DFT results

compound & symmetry & functional & remark & energy of formation [eV/atom] \\
\hline
tetragonal AgAl$_2$CuTe$_4$ & I$\bar{4}$2m, #121 & PBEsol & - & -0.28 \\
orthorhombic BGaPSb & I2$_1$2$_1$2$_1$, #24 & PBEsol & - & 0.03 \\
orthorhombic Al$_3$Au$_2$CuHfTi$_2$ & Amm2, #38 & optB88-vdW & - & -0.44 \\
CoPdNi2 & R3m & PBEsol & - & 0.06 \\
CsLaIn2I6 & R3 & r²SCAN+D3(BJ) & doubtful: it includes the strain energy of another functional's geometry & -1.45 \\
orthorhombic CaLaPdZn$_2$ & Imm2, #44 & PBEsol & - & -0.46 \\
hexagonal InS$_2$Sc & P6$_3$/mmc, #194 & r2SCAN & - & -1.54 \\
rhombohedral GePb$_3$Si$_6$ & R3m, #160 & optB88-vdW & - & 0.39 \\
tetragonal NaRbS & P4$_2$/mmc, #131 & PET-OMAD-S (machine-learned potential) & - & -0.94 \\
tetragonal AlKS$_2$ & I$\bar{4}$2d, #122 & RPA@r²SCAN & - & -1.61 \\
triclinic GeIr$_2$Se$_8$Sn & P$\bar{1}$, #2 & HSE06+D3(BJ) & - & -0.35 \\
orthorhombic Ba$_4$Ga$_3$In$_3$Si$_2$ & Imm2, #44 & WC & - & -0.49 \\
rhombohedral LiSSeY & R3m, #160 & PBEsol & - & -1.81 \\
orthorhombic Al$_3$InPSb$_3$ & Pmm2, #25 & HSE06 & - & -0.31 \\
monoclinic Al$_3$CuTi$_2$ & Pm, #6 & HSE06 & - & -0.26 \\
tetragonal AlGeV & P4/nmm, #129 & HSE06 & - & -0.36 \\
rhombohedral Nb$_4$Rh & R$\bar{3}$m, #166 & r²SCAN+SOC & - & -0.18 \\
SrMg2Cu & R3m & r2SCAN & - & 0.01 \\
tetragonal CuInMn$_2$S$_4$ & I$\bar{4}$2m, #121 & r²SCAN+rVV10 & - & -0.94 \\
monoclinic Bi$_2$O$_7$Sn$_2$ & C2/m, #12 & MACE-MPA-0 (machine-learned potential) & - & -1.51 \\
monoclinic Br$_2$Se$_2$Ti & C2/m, #12 & PET-OMAD-S+D3(BJ) (machine-learned potential) & - & -1.04 \\
LaLuCu2O2S2 & P4mm & PBEsol & - & -2.07 \\
monoclinic AuBa$_2$In$_3$ & Cm, #8 & r²SCAN+SOC & - & -0.66 \\
rhombohedral B$_2$PSb & R3m, #160 & MACE-MPA-0+D3(BJ) (machine-learned potential) & - & 0.14 \\